## YMg₂Sn (space group #123)
r²SCAN results
bare conduction-electron plasma energy Ep: 4.78 eV
smallest principal value of unscreened ħω_p: 4.49 eV
energy of the lowest plasmon mode: 13.01 eV
opaque-surface solar absorptance α_sol: 44 %
light transmittance τv of a 10 nm layer: 20 %
width of the photon-energy range with hyperbolic dispersion: 0.00 eV

## Zr₄C₃Sb (space group #194)
r²SCAN results
bare conduction-electron plasma energy Ep: 4.17 eV
smallest principal value of unscreened ħω_p: 2.87 eV
energy of the lowest plasmon mode: 19.43 eV
Q_LSP (−ε′/ε″) at 633 nm: 0.19
opaque-surface solar absorptance α_sol: 44 %
light transmittance τv of a 10 nm layer: 32 %

## Mg3AgGa12 (space group P4/mmm)
r²SCAN results
bare conduction-electron plasma energy Ep: 8.65 eV
smallest principal value of unscreened ħω_p: 8.18 eV
energy of the lowest plasmon mode: 13.63 eV
Q_LSP (−ε′/ε″) at 633 nm: 2.4
opaque-surface solar absorptance α_sol: 12 %
light transmittance τv of a 10 nm layer: 12 %

## Ag₈Au₃ (space group #12)
r²SCAN results
bare conduction-electron plasma energy Ep: 7.92 eV
smallest principal value of unscreened ħω_p: 7.71 eV
Q_LSP (−ε′/ε″) at 633 nm: 7.8
opaque-surface solar absorptance α_sol: 12 %
light transmittance τv of a 10 nm layer: 60 %
width of the photon-energy range with hyperbolic dispersion: 0.00 eV

## Ti₅Pd₅Cu₂ (space group #12)
r²SCAN results
bare conduction-electron plasma energy Ep: 2.68 eV
smallest principal value of unscreened ħω_p: 1.54 eV
energy of the lowest plasmon mode: 11.70 eV
opaque-surface solar absorptance α_sol: 43 %
light transmittance τv of a 10 nm layer: 22 %
width of the photon-energy range with hyperbolic dispersion: 0.00 eV

## ordered Hf₁.₅Zr₀.₅Ni (space group #63)
r²SCAN results
bare conduction-electron plasma energy Ep: 2.24 eV
smallest principal value of unscreened ħω_p: 2.00 eV
energy of the lowest plasmon mode: 16.35 eV
Q_LSP (−ε′/ε″) at 633 nm: 0.32
opaque-surface solar absorptance α_sol: 35 %
light transmittance τv of a 10 nm layer: 23 %

## L21 Fe₂TaGa
r²SCAN results
bare conduction-electron plasma energy Ep: 3.08 eV
energy of the lowest plasmon mode: 20.41 eV
opaque-surface solar absorptance α_sol: 48 %
light transmittance τv of a 10 nm layer: 26 %
mean interband ε″ (800–2500 nm): 30

## NiInZrTe₃ (space group #11)
r2SCAN+rVV10 results
bare conduction-electron plasma energy Ep: 2.02 eV
smallest principal value of unscreened ħω_p: 1.30 eV
energy of the lowest plasmon mode: 15.71 eV
opaque-surface solar absorptance α_sol: 56 %
light transmittance τv of a 10 nm layer: 31 %
width of the photon-energy range with hyperbolic dispersion: 0.00 eV

## YRuPd2Ga4 (space group R-3m)
r²SCAN results
bare conduction-electron plasma energy Ep: 4.22 eV
smallest principal value of unscreened ħω_p: 2.37 eV
energy of the lowest plasmon mode: 14.92 eV
opaque-surface solar absorptance α_sol: 46 %
light transmittance τv of a 10 nm layer: 28 %
width of the photon-energy range with hyperbolic dispersion: 0.00 eV

## Ta₄W₃Mo₄ (space group #12)
r²SCAN results
bare conduction-electron plasma energy Ep: 6.13 eV
smallest principal value of unscreened ħω_p: 5.42 eV
energy of the lowest plasmon mode: 15.13 eV
Q_LSP (−ε′/ε″) at 633 nm: 0.16
opaque-surface solar absorptance α_sol: 34 %
light transmittance τv of a 10 nm layer: 18 %

## TiMoGa₆ (space group #123)
r²SCAN results
bare conduction-electron plasma energy Ep: 2.44 eV
energy of the lowest plasmon mode: 15.73 eV
opaque-surface solar absorptance α_sol: 47 %
light transmittance τv of a 10 nm layer: 16 %
width of the photon-energy range with hyperbolic dispersion: 0.00 eV
mean interband ε″ (800–2500 nm): 19

## BaMg₂Zn (space group #63)
r²SCAN results
bare conduction-electron plasma energy Ep: 3.50 eV
smallest principal value of unscreened ħω_p: 2.81 eV
energy of the lowest plasmon mode: 9.29 eV
Q_LSP (−ε′/ε″) at 633 nm: 0.50
opaque-surface solar absorptance α_sol: 36 %
light transmittance τv of a 10 nm layer: 28 %

## TmCu₂Ge₂ (space group #139)
r²SCAN results
bare conduction-electron plasma energy Ep: 4.74 eV
smallest principal value of unscreened ħω_p: 4.31 eV
energy of the lowest plasmon mode: 16.56 eV
interband absorption onset energy: 0.37 eV
Q_LSP (−ε′/ε″) at 633 nm: 0.12
opaque-surface solar absorptance α_sol: 44 %

## Sc5Ga2Sn2 (space group Cmce)
r²SCAN results
bare conduction-electron plasma energy Ep: 1.97 eV
smallest principal value of unscreened ħω_p: 1.72 eV
energy of the lowest plasmon mode: 14.20 eV
Q_LSP (−ε′/ε″) at 633 nm: 0.10
opaque-surface solar absorptance α_sol: 46 %
light transmittance τv of a 10 nm layer: 36 %

## BaYPd2Ga2 (space group P-3m1)
r²SCAN results
bare conduction-electron plasma energy Ep: 4.35 eV
smallest principal value of unscreened ħω_p: 2.32 eV
energy of the lowest plasmon mode: 11.55 eV
Q_LSP (−ε′/ε″) at 633 nm: 0.51
opaque-surface solar absorptance α_sol: 37 %
light transmittance τv of a 10 nm layer: 43 %

## AgCuSn₂Te₄ (space group #42)
r2SCAN+rVV10 results
bare conduction-electron plasma energy Ep: 2.73 eV
smallest principal value of unscreened ħω_p: 1.28 eV
energy of the lowest plasmon mode: 14.11 eV
opaque-surface solar absorptance α_sol: 61 %
light transmittance τv of a 10 nm layer: 46 %
width of the photon-energy range with hyperbolic dispersion: 0.42 eV

## La₁₁Ni₄Ge₆ (space group #12)
r²SCAN results
bare conduction-electron plasma energy Ep: 1.27 eV
smallest principal value of unscreened ħω_p: 0.84 eV
energy of the lowest plasmon mode: 13.08 eV
opaque-surface solar absorptance α_sol: 48 %
light transmittance τv of a 10 nm layer: 26 %
width of the photon-energy range with hyperbolic dispersion: 0.00 eV

## CaY₂Au₃In₃ (space group #38)
r²SCAN results
bare conduction-electron plasma energy Ep: 3.80 eV
smallest principal value of unscreened ħω_p: 2.68 eV
energy of the lowest plasmon mode: 11.97 eV
Q_LSP (−ε′/ε″) at 633 nm: 0.09
opaque-surface solar absorptance α_sol: 41 %
light transmittance τv of a 10 nm layer: 25 %

## YScAg4 (space group Cmmm)
r²SCAN results
bare conduction-electron plasma energy Ep: 4.09 eV
smallest principal value of unscreened ħω_p: 3.85 eV
energy of the lowest plasmon mode: 10.65 eV
opaque-surface solar absorptance α_sol: 48 %
light transmittance τv of a 10 nm layer: 28 %
width of the photon-energy range with hyperbolic dispersion: 0.00 eV

## Ag2GaS3 (space group Imm2)
r²SCAN results
bare conduction-electron plasma energy Ep: 1.94 eV
smallest principal value of unscreened ħω_p: 1.55 eV
energy of the lowest plasmon mode: 1.71 eV
energy width of the transparent range above the plasmon: 0.00 eV
opaque-surface solar absorptance α_sol: 70 %
light transmittance τv of a 10 nm layer: 91 %

## W5Si3 (space group I4/mcm)
r²SCAN results
bare conduction-electron plasma energy Ep: 3.67 eV
smallest principal value of unscreened ħω_p: 3.51 eV
energy of the lowest plasmon mode: 23.79 eV
Q_LSP (−ε′/ε″) at 633 nm: 0.08
opaque-surface solar absorptance α_sol: 39 %
light transmittance τv of a 10 nm layer: 22 %

## hcp holmium
r²SCAN results
bare conduction-electron plasma energy Ep: 3.35 eV
smallest principal value of unscreened ħω_p: 3.14 eV
energy of the lowest plasmon mode: 7.56 eV
opaque-surface solar absorptance α_sol: 45 %
light transmittance τv of a 10 nm layer: 24 %
width of the photon-energy range with hyperbolic dispersion: 0.00 eV

## Ca₂SnSbN (space group #123)
r²SCAN results
bare conduction-electron plasma energy Ep: 3.83 eV
smallest principal value of unscreened ħω_p: 3.69 eV
energy of the lowest plasmon mode: 13.69 eV
Q_LSP (−ε′/ε″) at 633 nm: 0.00
opaque-surface solar absorptance α_sol: 45 %
light transmittance τv of a 10 nm layer: 31 %

## MnCoRhAl (space group #216)
r²SCAN results
bare conduction-electron plasma energy Ep: 3.84 eV
energy of the lowest plasmon mode: 16.79 eV
opaque-surface solar absorptance α_sol: 45 %
light transmittance τv of a 10 nm layer: 18 %
mean interband ε″ (800–2500 nm): 22

## Au8ZnGe2 (space group C2/m)
r²SCAN results
bare conduction-electron plasma energy Ep: 5.36 eV
smallest principal value of unscreened ħω_p: 5.25 eV
Q_LSP (−ε′/ε″) at 633 nm: 1.0
opaque-surface solar absorptance α_sol: 25 %
light transmittance τv of a 10 nm layer: 24 %
width of the photon-energy range with hyperbolic dispersion: 0.00 eV

## Ca₂Ag₂Ga₃ (space group #12)
r²SCAN results
bare conduction-electron plasma energy Ep: 4.68 eV
smallest principal value of unscreened ħω_p: 4.56 eV
energy of the lowest plasmon mode: 12.08 eV
Q_LSP (−ε′/ε″) at 633 nm: 0.48
opaque-surface solar absorptance α_sol: 33 %
light transmittance τv of a 10 nm layer: 26 %

## IrAl₂ (space group #62)
r²SCAN results
bare conduction-electron plasma energy Ep: 4.85 eV
smallest principal value of unscreened ħω_p: 3.40 eV
energy of the lowest plasmon mode: 20.60 eV
opaque-surface solar absorptance α_sol: 52 %
light transmittance τv of a 10 nm layer: 37 %
width of the photon-energy range with hyperbolic dispersion: 0.03 eV

## Mn₃Co (space group #123)
r²SCAN results
bare conduction-electron plasma energy Ep: 3.65 eV
smallest principal value of unscreened ħω_p: 3.52 eV
energy of the lowest plasmon mode: 14.71 eV
opaque-surface solar absorptance α_sol: 46 %
light transmittance τv of a 10 nm layer: 16 %
width of the photon-energy range with hyperbolic dispersion: 0.00 eV

## LuPtGa (space group Pnma)
r²SCAN results
bare conduction-electron plasma energy Ep: 4.55 eV
smallest principal value of unscreened ħω_p: 3.69 eV
energy of the lowest plasmon mode: 14.83 eV
Q_LSP (−ε′/ε″) at 633 nm: 0.13
opaque-surface solar absorptance α_sol: 41 %
light transmittance τv of a 10 nm layer: 37 %

## Sc₂MgZr₄ (space group #65)
r²SCAN results
bare conduction-electron plasma energy Ep: 2.84 eV
smallest principal value of unscreened ħω_p: 1.93 eV
energy of the lowest plasmon mode: 14.34 eV
Q_LSP (−ε′/ε″) at 633 nm: 0.15
opaque-surface solar absorptance α_sol: 39 %
light transmittance τv of a 10 nm layer: 24 %

## Ag2Zn9Ga (space group P4/mmm)
r²SCAN results
bare conduction-electron plasma energy Ep: 8.63 eV
smallest principal value of unscreened ħω_p: 7.43 eV
energy of the lowest plasmon mode: 11.67 eV
Q_LSP (−ε′/ε″) at 633 nm: 3.0
opaque-surface solar absorptance α_sol: 12 %
light transmittance τv of a 10 nm layer: 21 %

## BaY₂Mg₃ (space group #123)
r²SCAN results
bare conduction-electron plasma energy Ep: 2.76 eV
smallest principal value of unscreened ħω_p: 2.17 eV
energy of the lowest plasmon mode: 9.98 eV
Q_LSP (−ε′/ε″) at 633 nm: 0.28
opaque-surface solar absorptance α_sol: 42 %
light transmittance τv of a 10 nm layer: 33 %